First-principles data

When NH adsorbed on the Ru(0001)(2×2)-O surface with O in hcp hollows at 1/4 ML (undissociated, 0.99 molecules/nm²) is calculated with r²SCAN+rVV10, the Q_Bader(adsorbate), net is -0.62 e, the work function change upon adsorption is -0.24 eV and the absolute value of the Hirshfeld magnetic moment on the adsorbate is 0.00 Bohr magnetons. We ran rev-vdW-DF2 on adsorbed Mo(CH3) on Mo(110) and found that its adsorbate net charge from Bader charge analysis is -0.22 e, its ΔWF on adsorption, 1.12 nm² per adsorbate is -0.45 eV and its ω_max of the adsorbate (harmonic) is 2979 cm⁻¹. When adsorbed CH3CC on Ir(111) is calculated with rev-vdW-DF2, the adsorbate net charge from Bader charge analysis is -0.36 e, the ΔWF on adsorption, 1.03 nm² per adsorbate is -0.65 eV and the ω_max of the adsorbate (harmonic) is 3018 cm⁻¹. When AsCl3 adsorbate on the (101) surface of α-cristobalite SiO2 with a single silanol coverage of 4.9 per nm² (undissociated, 0.61 molecules/nm²) is calculated with r²SCAN+rVV10, the Q_Bader(adsorbate), net is 0.00 e and the vacuum-level change caused by the adsorbate is 0.23 eV.